First-principles data

According to r²SCAN on HSE06 geometries, Ag on Si's site next to interstitial H in diamond cubic Si in Fd-3m (charge -1, spin 1/2, about Cs symmetry, nucleus: Si with 4 Si at 2.36 to 2.37 Å, 2.36 Å from the atom with the most spin, mean of 2 alike) (remark: not fully relaxed; the isotropic part lacks core polarization) has a ²⁹Si isotropic hyperfine coupling constant of -17.4 MHz and a ²⁹Si dipolar hyperfine coupling T (A∥ = a_iso + 2T) of -3.42 MHz.